Calculations on SrGa2SnO6 (R-3) with r2SCAN yield a rms displacement at 298 K (Sr, c) of 0.071 Å, a rms displacement at 298 K (Sr, perpendicular to c) of 0.101 Å, a rms displacement at 298 K (Ga, c) of 0.082 Å, a rms displacement at 298 K (Ga, perpendicular to c) of 0.060 Å, a rms displacement at 298 K (Sn, c) of 0.082 Å and a rms displacement at 298 K (Sn, perpendicular to c) of 0.054 Å. With r2SCAN and r2SCAN+rVV10, we obtain for Mg4Se3S (Pmn21) an electronic permittivity of 4.13, an ionic permittivity of 2.48, a refractive index of 2.03, a birefringence of 0.025, a reflectance below the gap of 0.116 and an electronic polarisability of 24.5 Å³ per formula unit.